DFT results

[RPBE at r2SCAN's lattice] wurtzite AlN, O–Y complex (O_N–Y_Al), net charge -1, C1 with pseudo-Cs symmetry: mean O–Al distance (defect O to 2 Al neighbours) = 1.774 Å